When K7AgCa8Bi8Cl48 (P-3, no. 147) is calculated with HSEsol, the formation energy is -1.8 eV per atom.
We ran r2SCAN-L on the Zr-V-Al compound Zr2VAl3 (R-3m, no. 166) and found that its magnetic moment is 0.0 Bohr magnetons per atom.